Crystal	System	Method	Remark	W 4f7/2 core-level binding energy (CLBE, Fermi-level reference, aligned to one measured peak) [eV]	ΔEB(W 4f7/2) relative to the substrate line [eV]	W 4f7/2 initial-state shift vs. the substrate line [eV]	Final-state contribution to the W 4f7/2 core-level shift relative to the substrate peak [eV]
clean W(110)	surface W atom (bonded to H and 10 W, and to C of the adsorbate; level with the adsorbate-free surface's top heavy atom) beside intact adsorbed (benzene)(1,3-cyclohexadiene)ruthenium, surface coverage 0.88 nm⁻²	r2SCAN ΔSCF on r2SCAN+rVV10 geometries	its lab check passed, but had no case like this; partly dissociated, with a bond stretched by over 18%	31.11	-0.28	-0.18	-0.10